When a zero-bias junction of FE ZrO2(001) (Pca2_1) with Ti-terminated TiN(111) on both sides (8 cation planes thick, rock-salt TiN strained to fit the film, abrupt single-domain model, polarization counted from cubic fluorite, with 1 O removed for each outermost cation at its top interface, at the bottom electrode) is calculated with r²SCAN+rVV10 (remark: this method missed its lab check; a band edge is near the Fermi level in r2SCAN+rVV10, so carriers may spill into the film; includes any change in the interface's bonding), the λ_eff is 0.062 angstrom.